Simulation summary

r²SCAN+rVV10 predicts that polar orthorhombic (Pca21) ZrO2 with Ti on 12.5% of the cation sites (lattice-matched to the polar phase's (111) plane under -2% biaxial strain, own minimum-energy orientation, cation disorder from a single Zr28Ti4O64 SQS) has an average Bader charge of Ti of 2.35 e, an average Bader charge of Zr of 2.69 e and an average Bader charge of O of -1.32 e.